First-principles data

* PbTaO3 (lead tantalum oxide) (Pm-3m): PET-MAD-S 1.6 (machine-learned potential) V/N 13.4 Å³ per atom
* MoP2 (C2/m), +1.5% biaxial strain in the (001) plane: WC V/N 14.8 Å³ per atom
* CuHg2GaTe3S (Cm), +3.6% biaxial strain in the (001) plane: PET-OMAD-S+D3(BJ) (machine-learned potential) V/N 27.5 Å³ per atom
* W3MoSe8 (P-6m2), -2.4% biaxial strain in the (0001) plane: GFN1-xTB (tight binding) (remark: doubtful: it relaxed to a cell whose proportions differ from the given one's by over 8%) V/N 18.3 Å³ per atom
* Br2ICl (C2/m), -1.5% biaxial strain in the (001) plane: r2SCAN+D3(BJ) V/N 32.6 Å³ per atom
* Sc3InBN5 (Imm2): PET-OMAD-S (machine-learned potential) V/N 11.0 Å³ per atom
* Nb-Mo-W compound Nb6MoW5 (Imm2): PET-MAD-S 1.6 (machine-learned potential) V/N 16.9 Å³ per atom
* Nb2MoS5Se (Cm): HSE06+D3(BJ) V/N 17.9 Å³ per atom